Relaxed structures from a DFT study of Ge on Ga's site at the As core of the 30° Shockley partial in GaAs (F-43m)

They can include metastable forms and reference structures, such as a clean host or a free molecule. Learned potentials proposed many of the starting structures, and made any amorphous part.

The defect in the dipole's cell (As288Ga287Ge, net moment 1 μB), relaxed in r2SCAN:
576
Lattice="21.4436 -19.6645 0.9696 20.3312 19.6645 -0.8532 0 0 16.0337" pbc="T T T"
As 12.496 9.406 -0.362
Ga 28.74 10.21 -0.287
As 17.194 6.13 -0.186
As 24.156 6.128 -0.153
Ga 19.514 6.941 -0.152
Ga 26.462 6.941 -0.205
As 19.491 9.395 -0.164
As 26.433 9.401 -0.208
Ga 14.83 10.215 -0.234
Ga 21.807 10.211 -0.157
As 14.857 12.676 -0.206
Ga 17.252 3.676 -0.121
Ga 24.22 3.673 -0.099
As 21.813 12.666 -0.12
Ga 17.188 13.488 -0.131
Ga 24.121 13.493 -0.146
As 24.152 15.945 -0.07
Ga 15.161 0.397 0.048
Ga 22.028 0.401 0.042
As 17.251 15.944 -0.044
Ga 19.582 16.779 -0.016
As 12.895 -0.436 0.099
Ga 26.862 -2.86 0.235
Ga 12.98 -2.887 0.272
As 31.643 -3.587 0.394
Ge 10.723 -6.234 0.476
Ga 31.624 -6.069 0.494
As 10.702 -3.823 0.479
As 8.392 -6.996 0.598
Ga 6.114 -2.864 0.736
Ga 33.999 -2.809 0.861
As 6.211 -0.405 0.903
Ga 3.954 0.428 0.969
As 41.219 -0.423 1.104
Ga 38.931 0.412 1.163
As 4.226 2.879 1.208
As 34.161 -0.366 1.281
Ga 6.59 3.671 1.275
As 6.642 6.134 1.371
Ga 34.489 3.743 1.507
As 34.529 6.187 1.538
Ga 8.986 6.924 1.551
Ga 11.329 10.252 1.615
As 11.415 2.793 1.682
As 32.189 2.994 1.675
As 13.686 6.123 1.718
Ga 29.907 6.985 1.673
As 29.888 9.43 1.701
Ga 13.728 3.663 1.792
Ga 27.678 3.675 1.849
As 27.621 6.133 1.791
Ga 16.013 6.942 1.802
As 16.001 9.4 1.783
As 22.963 9.39 1.843
Ga 18.326 10.213 1.837
Ga 25.271 10.203 1.809
As 25.27 12.653 1.835
As 9.516 -0.617 1.94
As 18.431 2.857 1.905
As 25.382 2.855 1.908
Ga 20.743 3.67 1.917
As 20.68 6.123 1.86
Ga 22.992 6.936 1.852
As 18.342 12.67 1.875
Ga 20.661 13.491 1.895
As 23.22 -0.42 2.044
As 30.042 -0.41 1.953
Ga 25.52 0.401 2.007
As 20.711 15.946 1.98
Ga 23.027 16.783 1.962
As 16.27 -0.411 2.099
Ga 11.698 0.367 2.082
Ga 18.569 0.409 2.059
As 18.73 -16.789 2.211
Ga 21.043 -15.959 2.178
As 21.044 -3.685 2.186
Ga 16.407 -2.858 2.209
Ga 23.357 -2.871 2.189
As 21.108 -13.503 2.253
Ga 16.501 -12.672 2.312
Ga 23.429 -12.685 2.263
As 16.506 -10.22 2.334
As 23.451 -10.228 2.289
Ga 18.816 -9.405 2.289
Ga 25.778 -9.416 2.333
As 18.791 -6.952 2.271
As 25.769 -6.959 2.305
Ga 14.176 -6.128 2.332
Ga 21.105 -6.137 2.255
As 14.106 -3.685 2.294
As 28.052 -3.681 2.283
Ga 30.373 -2.823 2.32
Ga 11.869 -9.459 2.449
Ga 28.094 -6.137 2.376
Ga 32.169 0.652 2.376
As 30.451 -10.262 2.481
As 11.863 -6.991 2.491
As 32.794 -6.935 2.534
Ga 9.523 -2.956 2.502
Ga 7.232 -6.173 2.654
As 7.234 -3.746 2.697
Ga 35.135 -6.15 2.757
As 35.19 -3.692 2.844
Ga 37.545 -2.89 2.939
Ga 7.524 0.394 2.895
As 2.838 -0.418 2.974
Ga 0.553 0.42 3.035
As 37.787 -0.436 3.149
Ga 35.505 0.364 3.246
As 7.783 2.832 3.287
As 35.616 2.854 3.461
Ga 10.157 3.584 3.603
As 10.163 6.071 3.592
Ga 33.376 6.993 3.556
As 12.495 9.404 3.647
Ga 31.083 3.844 3.69
As 31.05 6.261 3.681
Ga 12.49 6.929 3.695
Ga 28.731 10.217 3.729
As 14.926 2.849 3.839
As 28.841 2.86 3.841
As 17.19 6.125 3.823
Ga 26.462 6.943 3.802
As 19.49 9.393 3.843
As 26.429 9.395 3.801
Ga 14.827 10.219 3.775
As 14.848 12.682 3.805
As 21.917 2.852 3.93
Ga 17.249 3.67 3.89
Ga 24.219 3.668 3.907
As 24.158 6.123 3.854
Ga 19.511 6.938 3.857
Ga 21.807 10.21 3.852
As 21.819 12.666 3.885
Ga 17.18 13.489 3.882
Ga 24.131 13.491 3.862
As 24.167 15.947 3.941
Ga 22.06 0.401 4.037
Ga 28.913 0.378 3.978
As 17.233 15.945 3.976
Ga 19.561 16.778 3.998
As 19.765 -0.417 4.054
As 26.628 -0.423 4.054
Ga 15.067 0.405 4.086
As 22.184 -16.782 4.176
Ga 17.578 -15.965 4.232
Ga 24.516 -15.955 4.186
As 17.575 -3.687 4.208
As 24.532 -3.693 4.216
Ga 19.879 -2.867 4.179
As 12.752 -0.432 4.183
As 17.641 -13.505 4.299
As 24.586 -13.499 4.27
Ga 19.952 -12.685 4.264
Ga 26.921 -12.69 4.332
As 19.967 -10.227 4.291
Ga 15.351 -9.41 4.345
Ga 22.285 -9.411 4.289
As 15.317 -6.961 4.33
As 22.267 -6.957 4.268
Ga 17.628 -6.137 4.271
Ga 24.588 -6.146 4.293
Ga 12.943 -2.874 4.303
Ga 26.85 -2.868 4.251
As 13.046 -10.229 4.432
As 26.952 -10.226 4.351
As 29.299 -6.935 4.407
As 31.659 -3.585 4.399
Ga 29.287 -9.41 4.458
Ga 10.658 -6.136 4.518
Ga 31.63 -6.068 4.499
As 10.65 -3.684 4.528
As 8.382 -7.001 4.62
Ga 6.146 -2.893 4.75
Ga 34.039 -2.846 4.854
As 6.342 -0.433 4.888
Ga 32.253 0.648 4.86
Ga 4.043 0.422 4.969
As 41.153 -0.422 5.131
Ga 38.865 0.415 5.204
As 4.239 2.878 5.212
As 34.376 -0.432 5.276
Ga 6.591 3.684 5.274
As 6.643 6.143 5.374
Ga 34.509 3.753 5.482
As 34.533 6.196 5.54
As 32.227 2.974 5.638
Ga 8.987 6.929 5.556
Ga 11.329 10.255 5.623
As 11.381 2.784 5.705
As 13.676 6.111 5.73
Ga 29.901 6.999 5.712
As 29.89 9.436 5.719
Ga 13.72 3.646 5.808
Ga 27.669 3.679 5.827
As 27.616 6.135 5.799
Ga 16.008 6.934 5.811
As 15.997 9.393 5.789
Ga 18.324 10.207 5.844
Ga 25.266 10.197 5.817
As 30.242 -0.352 5.947
As 18.44 2.857 5.911
As 25.375 2.853 5.917
Ga 20.75 3.67 5.924
As 20.682 6.123 5.866
Ga 22.993 6.934 5.857
As 22.959 9.386 5.851
As 25.255 12.646 5.854
As 18.343 12.663 5.879
Ga 20.662 13.487 5.899
Ga 18.604 0.409 6.038
Ga 25.484 0.399 6.044
As 20.709 15.942 5.981
Ga 23.021 16.783 5.963
As 16.317 -0.421 6.056
As 23.195 -0.424 6.068
As 18.714 -16.786 6.223
Ga 21.031 -15.956 6.19
As 21.041 -3.688 6.198
Ga 16.419 -2.87 6.206
Ga 23.353 -2.874 6.2
Ga 11.621 0.378 6.242
As 21.102 -13.5 6.263
Ga 16.504 -12.667 6.316
Ga 23.423 -12.678 6.273
As 16.503 -10.216 6.343
As 23.451 -10.221 6.298
Ga 18.813 -9.404 6.299
Ga 25.779 -9.409 6.343
As 18.784 -6.953 6.28
As 25.775 -6.95 6.313
Ga 14.166 -6.157 6.345
Ga 21.098 -6.139 6.264
As 14.127 -3.71 6.279
As 28.075 -3.66 6.287
Ga 30.401 -2.786 6.318
Ga 11.877 -9.454 6.447
As 11.876 -7.018 6.44
Ga 28.105 -6.122 6.383
As 30.451 -10.259 6.489
As 32.79 -6.933 6.545
Ga 7.222 -6.208 6.648
Ga 9.52 -3.005 6.632
As 7.223 -3.772 6.728
Ga 35.13 -6.148 6.776
As 35.173 -3.689 6.879
As 2.841 -0.416 6.94
Ga 37.523 -2.877 6.959
Ga 0.56 0.423 7.008
Ga 7.334 0.432 6.978
As 9.511 -0.612 7.248
As 37.7 -0.416 7.203
Ga 35.407 0.446 7.334
As 7.754 2.852 7.299
As 35.596 2.906 7.481
Ga 10.148 3.6 7.627
As 10.154 6.081 7.602
Ga 33.373 6.985 7.568
Ga 31.084 3.724 7.675
As 31.07 6.177 7.678
Ga 12.488 6.932 7.705
As 12.495 9.406 7.654
Ga 28.72 10.222 7.732
As 14.95 2.852 7.844
As 28.812 2.882 7.839
As 17.197 6.132 7.83
Ga 26.456 6.934 7.811
As 26.426 9.386 7.809
Ga 14.829 10.214 7.782
As 14.856 12.675 7.811
Ga 28.999 0.437 7.912
As 21.916 2.851 7.941
Ga 17.262 3.681 7.894
Ga 24.219 3.669 7.917
As 24.151 6.121 7.864
Ga 19.516 6.941 7.864
As 19.489 9.394 7.853
Ga 21.804 10.208 7.86
As 21.805 12.662 7.897
Ga 17.187 13.487 7.886
Ga 24.112 13.482 7.871
As 24.134 15.934 7.948
As 26.699 -0.412 8.031
As 17.245 15.943 7.973
Ga 19.573 16.778 8.003
As 12.97 -0.456 8.128
As 19.739 -0.417 8.073
Ga 15.217 0.413 8.057
Ga 22.036 0.399 8.057
As 22.186 -16.782 8.178
Ga 17.576 -15.957 8.248
Ga 24.517 -15.952 8.19
As 17.571 -3.688 8.221
As 24.541 -3.686 8.223
Ga 19.874 -2.867 8.189
As 17.636 -13.498 8.31
As 24.585 -13.497 8.273
Ga 19.949 -12.681 8.276
Ga 26.921 -12.693 8.341
As 19.967 -10.224 8.3
Ga 22.285 -9.408 8.299
As 15.318 -6.964 8.346
As 22.268 -6.953 8.276
Ga 17.625 -6.139 8.286
Ga 24.591 -6.14 8.3
Ga 12.991 -2.914 8.293
Ga 26.861 -2.86 8.252
As 13.034 -10.231 8.446
As 26.951 -10.229 8.36
Ga 15.341 -9.414 8.358
As 29.295 -6.936 8.417
As 31.643 -3.586 8.411
Ga 29.285 -9.41 8.466
Ga 10.729 -6.302 8.487
Ga 31.624 -6.068 8.51
As 10.761 -3.896 8.492
As 8.394 -7.01 8.618
Ga 6.097 -2.895 8.75
Ga 33.999 -2.808 8.878
As 6.136 -0.425 8.909
Ga 3.896 0.444 8.997
As 41.203 -0.423 9.125
Ga 38.92 0.413 9.182
As 4.218 2.887 9.227
As 34.162 -0.365 9.297
Ga 6.584 3.684 9.297
As 6.637 6.143 9.391
Ga 34.487 3.748 9.526
As 34.525 6.193 9.558
Ga 8.983 6.931 9.571
Ga 11.329 10.254 9.632
As 11.429 2.811 9.693
As 32.189 2.994 9.692
As 13.691 6.13 9.735
Ga 29.906 6.99 9.688
As 29.892 9.43 9.71
As 9.585 -0.619 9.789
Ga 13.747 3.674 9.809
As 27.621 6.131 9.807
Ga 16.019 6.946 9.82
As 16.002 9.402 9.8
Ga 25.269 10.203 9.82
As 18.438 2.858 9.921
As 25.381 2.854 9.926
Ga 20.748 3.672 9.933
Ga 27.678 3.674 9.866
As 20.682 6.124 9.876
Ga 22.993 6.936 9.868
As 22.962 9.389 9.86
Ga 18.327 10.214 9.855
As 18.342 12.67 9.893
As 25.264 12.654 9.855
Ga 20.661 13.489 9.914
As 30.042 -0.409 9.971
Ga 25.52 0.4 10.025
As 20.705 15.944 9.997
Ga 23.018 16.778 9.979
As 16.302 -0.416 10.107
As 23.221 -0.421 10.064
Ga 11.776 0.396 10.061
Ga 18.592 0.41 10.072
As 18.725 -16.787 10.228
Ga 21.037 -15.956 10.197
As 21.045 -3.685 10.205
Ga 16.42 -2.866 10.222
Ga 23.358 -2.871 10.207
As 21.104 -13.5 10.27
Ga 16.498 -12.669 10.331
Ga 23.425 -12.683 10.282
As 23.449 -10.226 10.307
Ga 18.812 -9.405 10.308
As 18.787 -6.953 10.291
As 25.767 -6.957 10.322
Ga 21.101 -6.138 10.274
As 14.13 -3.708 10.305
As 28.052 -3.68 10.3
Ga 30.372 -2.823 10.337
As 16.501 -10.218 10.353
Ga 25.775 -9.414 10.352
Ga 14.163 -6.157 10.359
Ga 28.093 -6.136 10.394
Ga 9.557 -3.006 10.417
Ga 32.169 0.653 10.394
As 30.45 -10.257 10.498
Ga 11.877 -9.452 10.478
As 11.874 -7.015 10.507
As 32.794 -6.934 10.551
Ga 7.231 -6.192 10.629
As 7.252 -3.752 10.696
Ga 35.136 -6.15 10.774
Ga 7.494 0.408 10.796
As 35.189 -3.692 10.861
Ga 37.544 -2.89 10.958
As 2.812 -0.422 10.997
Ga 0.534 0.422 11.056
As 37.784 -0.436 11.171
Ga 35.503 0.364 11.265
As 7.802 2.825 11.287
As 35.615 2.855 11.479
Ga 10.178 3.591 11.625
As 10.165 6.076 11.605
Ga 33.376 6.993 11.584
Ga 31.083 3.844 11.707
As 31.05 6.26 11.696
Ga 12.494 6.932 11.713
As 12.496 9.407 11.664
Ga 28.731 10.22 11.729
As 17.194 6.129 11.84
Ga 26.463 6.945 11.815
As 26.43 9.397 11.814
Ga 14.828 10.221 11.792
As 14.848 12.684 11.823
As 14.936 2.857 11.855
As 21.917 2.853 11.949
As 28.84 2.86 11.858
Ga 17.257 3.675 11.905
Ga 24.219 3.669 11.924
As 24.159 6.124 11.87
Ga 19.515 6.941 11.873
As 19.493 9.396 11.861
Ga 21.809 10.213 11.868
As 21.823 12.669 11.906
Ga 17.18 13.49 11.9
Ga 24.136 13.493 11.879
As 24.176 15.949 11.95
Ga 28.913 0.378 11.996
As 17.234 15.945 11.994
Ga 19.562 16.777 12.017
As 12.795 -0.435 12.146
As 19.765 -0.416 12.079
As 26.628 -0.423 12.073
Ga 15.096 0.412 12.075
Ga 22.06 0.402 12.058
As 22.181 -16.781 12.193
Ga 24.513 -15.952 12.208
As 17.579 -3.687 12.23
As 24.532 -3.692 12.235
Ga 19.881 -2.866 12.198
Ga 17.576 -15.965 12.251
As 17.64 -13.505 12.317
As 24.584 -13.497 12.288
Ga 19.951 -12.684 12.284
As 19.966 -10.227 12.309
Ga 22.284 -9.411 12.308
As 22.267 -6.956 12.286
Ga 17.63 -6.137 12.297
Ga 24.588 -6.145 12.311
Ga 12.953 -2.88 12.288
Ga 26.85 -2.868 12.269
Ga 26.919 -12.689 12.355
As 26.952 -10.226 12.37
Ga 15.351 -9.41 12.37
As 15.319 -6.962 12.359
As 29.298 -6.935 12.424
As 31.658 -3.585 12.416
As 13.046 -10.228 12.463
Ga 29.286 -9.409 12.477
Ga 10.664 -6.14 12.475
Ga 31.629 -6.068 12.516
As 10.659 -3.689 12.482
As 8.385 -6.997 12.615
Ga 6.158 -2.887 12.742
As 6.38 -0.429 12.848
Ga 34.038 -2.847 12.872
Ga 32.253 0.647 12.878
Ga 4.068 0.417 12.957
As 41.152 -0.423 13.156
Ga 38.864 0.414 13.226
As 4.247 2.873 13.224
As 34.375 -0.432 13.295
Ga 6.604 3.664 13.293
As 6.649 6.13 13.387
Ga 34.51 3.749 13.502
As 34.537 6.191 13.561
Ga 8.99 6.924 13.575
Ga 11.329 10.254 13.641
As 11.4 2.799 13.71
As 32.227 2.973 13.655
As 13.684 6.119 13.746
Ga 29.901 6.994 13.727
As 29.885 9.435 13.726
Ga 13.727 3.656 13.824
Ga 27.669 3.68 13.845
As 27.615 6.137 13.815
Ga 16.012 6.94 13.828
As 16.001 9.398 13.806
Ga 25.272 10.202 13.829
As 18.438 2.859 13.93
As 25.374 2.855 13.935
Ga 20.749 3.672 13.942
As 20.684 6.125 13.884
Ga 22.995 6.937 13.874
As 22.964 9.39 13.869
Ga 18.327 10.211 13.862
As 18.347 12.667 13.897
As 25.271 12.652 13.875
Ga 20.666 13.491 13.917
As 30.241 -0.353 13.965
As 20.72 15.945 13.996
Ga 23.036 16.787 13.975
As 16.297 -0.413 14.078
As 23.193 -0.423 14.089
Ga 11.602 0.374 14.139
Ga 18.59 0.41 14.058
Ga 25.483 0.401 14.063
As 18.715 -16.787 14.241
Ga 21.032 -15.957 14.209
As 21.041 -3.686 14.219
Ga 16.415 -2.861 14.22
Ga 23.352 -2.873 14.219
As 21.103 -13.501 14.28
Ga 16.507 -12.669 14.337
Ga 23.424 -12.679 14.292
As 23.452 -10.222 14.315
Ga 18.817 -9.404 14.319
As 18.79 -6.952 14.301
As 25.777 -6.95 14.331
Ga 21.103 -6.137 14.284
As 14.116 -3.692 14.293
As 28.075 -3.661 14.304
Ga 30.401 -2.786 14.336
As 16.507 -10.218 14.363
Ga 25.78 -9.409 14.362
Ga 14.181 -6.133 14.372
Ga 28.106 -6.123 14.4
As 30.452 -10.262 14.506
Ga 11.868 -9.462 14.479
As 11.861 -6.996 14.461
Ga 9.512 -2.965 14.544
As 32.79 -6.934 14.562
Ga 7.233 -6.178 14.627
As 7.227 -3.752 14.734
Ga 35.13 -6.148 14.794
As 35.174 -3.689 14.896
As 2.875 -0.414 14.946
Ga 37.525 -2.878 14.977
As 9.585 -0.612 15.047
Ga 0.586 0.42 15.02
Ga 7.411 0.402 14.953
As 37.702 -0.418 15.223
As 7.77 2.833 15.314
Ga 35.408 0.443 15.353
As 35.599 2.901 15.499
Ga 10.155 3.586 15.641
As 10.159 6.072 15.618
Ga 33.374 6.979 15.585
Ga 31.085 3.722 15.692
As 31.07 6.177 15.695
Ga 12.489 6.931 15.721
Ga 28.999 0.437 15.929
As 14.939 2.845 15.864
As 28.812 2.883 15.856
As 26.699 -0.411 16.048
As 21.915 2.854 15.959
As 19.727 -0.413 16.094
As 22.194 -16.783 16.193
Ga 24.526 -15.959 16.206
As 17.561 -3.68 16.239
As 24.542 -3.685 16.24
Ga 19.868 -2.863 16.208
Ga 17.579 -15.961 16.266
As 17.64 -13.502 16.328
As 24.59 -13.502 16.289
Ga 19.952 -12.683 16.293
As 19.971 -10.226 16.317
Ga 22.288 -9.409 16.316
As 22.273 -6.954 16.294
Ga 17.632 -6.131 16.303
Ga 24.594 -6.14 16.318
Ga 26.927 -12.7 16.355
As 26.954 -10.234 16.375
Ga 15.348 -9.413 16.376
As 15.323 -6.96 16.364
As 29.295 -6.938 16.434
As 13.039 -10.231 16.465
Ga 29.286 -9.413 16.483
